- X2-yttrium orthosilicate, Bi replacing Si: the study of a defect (r²SCAN, against HSE06's band edges, with one trapped carrier's self-interaction removed) defect's formation energy in mid-gap, under the growth that favours it 2.69 eV
- SrFeTeO6 (C2): r²SCAN+rVV10 shear modulus 47 GPa, Young's modulus 122 GPa
- PuNbO4 (C2/c): HSE06 calculated least direct gap 2.67 eV
- Nb5Te (Cmmm), (010) surface: the study of adsorption in HSE06+D4 (starting from r²SCAN's structures) adsorption energy of H by HSE06+D4 -1.09 eV, adsorption energy of N by HSE06+D4 -3.08 eV, adsorption energy of H less that of N by HSE06+D4 1.99 eV
- ordered Na0.5Li0.5AsS2(0 1 0) slab (P1): r2SCAN surface energy 0.19 J/m2
- NaSr15Co8Nb8O48 (F-43m): r²SCAN+U shear modulus 110 GPa, Young's modulus 275 GPa
- Hf2Zr3N4 (C2/m): r2SCAN formation energy -1.75 eV/atom
- BiTiRuO6(2-1-12) slab (P312): r2SCAN surface energy 0.83 J/m2
- Pd9Te4 (P2_1/c): r2SCAN net magnetic moment 0.00 μB/atom
- RbNbSBr4 (P4/n): HSE06 calculated least direct gap 2.81 eV, calculated band gap with spin-orbit coupling 2.68 eV
- LiAgTiF6 (P-31c): r²SCAN+rVV10 density 3.97 g/cm³, energy above competing phases 16 meV/atom, cohesive energy 4.73 eV/atom
- Ba5BeIr4O18 (P1): r2SCAN largest atomic moment 0.95 μB, magnetisation 0.05 T, lead of parallel spins over the best other order -41.3 meV per magnetic atom
- Th4Pd15Zn (P4/mmm): BEEF-vdW volume 18.5 Å³/atom
- K3OCl (Pnma): HSE06 calculated least direct gap 2.42 eV
- Ag8CrSb7S8 (P1): HSE06 calculated least direct gap 0.18 eV
- HfCuSiAs (P4/nmm): r2SCAN density 9.03 g/cm³, energy above competing phases 12 meV/atom, cohesive energy 5.04 eV/atom, states at Fermi level 0.15 per eV per atom
- Ni6Cd2CN (P4/mmm): r2SCAN density 8.98 g/cm³, energy above competing phases 9 meV/atom, cohesive energy 4.29 eV/atom, states at Fermi level 0.53 per eV per atom
- Li2PtGa (F-43m), (210) surface: r2SCAN work function 3.45 eV
- ordered Hf2Ga0.5Al0.5C(10-10) slab (P-6m2): r2SCAN surface energy 1.97 J/m2
- CsSmCdTe3 (Cmcm): HSE06+D3 formation energy -1.28 eV/atom
- VNiSi(1 0 1) slab (Pnma): r2SCAN work function 4.16 eV
- CdIn2GeAs4(1 2 1) slab (I-4): r2SCAN surface energy 0.60 J/m2
- BeCdGe2As4 (I-4): a fit to the RPA's screening (on r²SCAN's bands) inverse range of the screening 1.20 Å⁻¹
- Mn2Ni (Immm): r2SCAN mean energy of a set of vacancies 1.32 eV
- Sc3SnB(1 1 0) slab (Pm-3m): r2SCAN surface energy 1.64 J/m2
- Zr3SnC (Pm-3m): r²SCAN+rVV10 bulk modulus 143 GPa
- CuPt5Se8 (F-43m): r2SCAN net magnetic moment 0.00 μB/atom
- Y2MgGe2(3 0 1) slab (P4/mbm): r2SCAN surface energy 1.32 J/m2
- Er4Ni3Si (Pmm2): r2SCAN density 9.17 g/cm³, energy above competing phases 30 meV/atom, states at Fermi level 0.63 per eV per atom
- MoBe3Cd4Sn8P16 (I-4): HSE06 calculated band gap 0.53 eV
- Ba3In2 (C2/c): r²SCAN+rVV10 elongation of the equilibrium shape 1.08, flatness of the equilibrium shape 1.053, share of the equilibrium shape on its main form of face 33 %, mean surface energy of the equilibrium shape 0.55 J/m², formation energy of a 5 nm particle -0.327 eV per atom, sphericity of the equilibrium shape 0.93
- Tb2SiO4Se (Pbcm): r2SCAN formation energy -3.32 eV/atom